DFT results

r2SCAN with HSE06 band edges run on tetragonal ordered Ge₀.₂₅Si₀.₇₅ (No. 115), Mg_Ge center, chemically ordered alloy, elemental reservoirs (Δμi = 0 for all species) (remark: not checked against measurements) finished: formation energy with Fermi level in mid gap = 2.64 eV, most stable charge with Fermi level in mid gap = -1 e
r2SCAN with HSE06 band edges run on monoclinic zirconia (No. 14), S_O center, 4e site, 3×Zr + 1×O coordination, d_avg = 2.21 Å, μi = μi(pure element) (remark: not checked against measurements) finished: formation energy with Fermi level in mid gap = 4.92 eV, most stable charge with Fermi level in mid gap = 0.00 e